Crystal, Symmetry, System, Theory, Remark, Result
NaLiCu2Hf4Se10, Amm2, -, r2SCAN, doubtful: it includes the strain energy of another functional's geometry, ΔHf -1.3 eV/atom
K2NbO6Ta, "P4/mmm, no. 123", "neutral O self-interstitial, 30-atom cell, chemical potentials of the pure elements", PBE, doubtful: it includes the strain energy of another functional's geometry, energy of formation 4.9 eV
Ga2AlSb3, Imm2, "(010) surface, 6.5 Å film", PET-OMat-S (machine-learned potential), -, surface energy per unit area 0.5 J m⁻²
C15 V2Zr, -, "Sc dopant on a Zr site, substitution level 1/8", SevenNet-0 (machine-learned potential), -, energy of substitution 0.2 eV
MgO4Sn2, "Imma, no. 74", "neutral vacant O site (3-fold site), 28-atom simulation cell", HSE06@PBE, -, theoretical largest energy gap near the Fermi level 1.260 eV; theoretical occupied-unoccupied gap 1.260 eV
Si4TaTi, "Amm2, no. 38", "(0 1 0) slab, 7.1 Å thick", PBE, doubtful: it includes the strain energy of another functional's geometry, surface energy per unit area 1.8 J m⁻²
Ag2Pd, "C2/m, no. 12", -, PBEsol, -, ΔHf -0.1 eV/atom
ordered GaSe0.625S0.375, "Cm, no. 8", "neutral S self-interstitial, 32-atom simulation cell", PBE0@PBE, -, theoretical largest energy gap near the Fermi level 2.321 eV; theoretical occupied-unoccupied gap 2.321 eV